formula; space group; method; high-frequency dielectric constant ε∞ used in the AMSET calculation
BaSn₃S₄; #6; perturbation theory (r2SCAN); 9.7